Simulation summary

- ScVCoB6 (space group Pbam, no. 55): r²SCAN magnetic moment 0.00 μB per atom
- LaNpO4 (space group P4/mmm, no. 123): r2SCAN+U frequency of the highest optical mode at q = 0 neglecting LO–TO splitting 599 cm-1, relative contribution of the strongest band to the total infrared intensity 70 %, integrated molar absorption coefficient of the strongest IR line 4600 km/mol per formula unit, total integrated infrared absorption intensity per unit volume 79.37 km/mol per Å³, position of the strongest IR band 258 cm-1